Simulation summary

the gas-phase dissociative ionization e⁻ + PHBr2 → PBr2 + H⁺ + 2 e⁻
functional: ωB97M-V//ωB97X-D3(BJ)
remark: not checked against measurements
thermochemical threshold Eth(0 K): 16.52 eV

electron-impact fragmentation of Ni(CO)2(N2) gas into the anion Ni(CO)(N2)⁻ and the cation CO⁺
functional: r²SCAN-D4//ωB97X-D3(BJ)
remark: not checked against measurements; the double hybrid and the other functionals disagree
thermochemical threshold Eth(0 K): 14.76 eV

the gas-phase ion-pair formation e⁻ + CuCp(N2) → Cu(N2)⁺ + Cp⁻ + e⁻
functional: B2GP-PLYP-D3(BJ)//ωB97X-D3(BJ)
remark: not checked against measurements
thermochemical threshold Eth(0 K): 8.49 eV

the gas-phase ion-pair formation e⁻ + Ge(OMe) → Ge⁻ + OCH3⁺ (rearranged) + e⁻
functional: B2GP-PLYP-D3(BJ)//ωB97X-D3(BJ)
remark: not checked against measurements
thermochemical threshold Eth(0 K): 9.75 eV

dissociative electron attachment to gas-phase TeF2 yielding TeF⁻ + F
functional: r²SCAN-D4//ωB97X-D3(BJ)
remark: not checked against measurements
thermochemical threshold Eth(0 K): 1.58 eV

Al(OH) + Cl⁻ channel of DEA to gaseous AlCl(OH)
functional: ωB97M-V//ωB97X-D3(BJ)
remark: not checked against measurements
thermochemical threshold Eth(0 K): -0.75 eV

dissociative electron ionisation of an isolated LaCl2Br molecule giving neutral LaCl2, Br⁺ and 2 outgoing electrons
functional: PBE0-D3(BJ)//ωB97X-D3(BJ)
remark: not checked against measurements
thermochemical threshold Eth(0 K): 16.37 eV

the gas-phase dissociative electron attachment e⁻ + Hacnac → CH3C(O)CHC(CH3)NH⁻ + CH3, parent molecule: 4-methylamino-3-penten-2-one
functional: B2GP-PLYP-D3(BJ)//ωB97X-D3(BJ)
remark: not checked against measurements
thermochemical threshold Eth(0 K): 0.95 eV